| compound | case | method | monoclinic angle [degrees] | volume per cation site [Å³] |
|---|---|---|---|---|
| Cr-doped monoclinic Hf$_{0.5}$Zr$_{0.5}$O$_2$ (P21/c) with Cr on 18.8% of cation sites and charge-compensating vacancies on 4.69% of O sites | cell and ions relaxed to zero stress, single Hf$_{13}$Zr$_{13}$Cr$_6$O$_{61}$ SQS cell | r²SCAN+rVV10 | 98.8 | 33.80 |